Computed values

adsorbate-free Si(001)-(2x1), band of the twist of SiH2 bonded to Ge and Si (mixed with the wag of SiH2 bonded to Ge and Si; one mode per cell) at the reacting site after the step Si2H6(g) → Si2H5* + H* (at the two atoms of one dimer (bare Si and bare Ge)), lateral cell size 2.4 nm²
functional: GGA-PBEsol
remark: the product may have lower forms
harmonic frequency ω: 614 cm^-1

α-cristobalite SiO2(101) with 4.9 single silanols per nm², band of the O-H stretch of weakly hydrogen-bonded OH bonded to Si (2 modes per cell) at the reacting site after the step O-H* + SiPh(OMe)3 → O-SiPh(OMe)2* + MeOH, 1.6 nm² cell
functional: r2SCAN+rVV10
remark: such values missed their lab check in r2SCAN+rVV10; the product may have lower forms
intensity-weighted band centre (harmonic): 3737 cm^-1
harmonic vibrational frequency upon H-to-D isotopic substitution: 2722 cm^-1